{"compound": "α-In2Se3-type monolayer of AlInTe3 (Te-Al-Te-In-Te from the bottom)", "system": "polar form with its fourfold metal at the bottom, uniform polarization reversal at fixed lattice, starting from fourfold metal below and sixfold above, s = path length over all atoms", "method": "r²SCAN+rVV10", "remark": "not checked against measurements", "height of the central anion layer above the metals' mean position at s = 0.36 Å [Å]": 0.33, "height of the central anion layer above the metals' mean position at s = 0.82 Å [Å]": 0.28, "height of the central anion layer above the metals' mean position at s = 1.31 Å [Å]": 0.20, "height of the central anion layer above the metals' mean position at s = 1.71 Å [Å]": 0.11, "height of the central anion layer above the metals' mean position at s = 2.19 Å [Å]": -0.02, "height of the central anion layer above the metals' mean position at s = 2.62 Å [Å]": -0.13}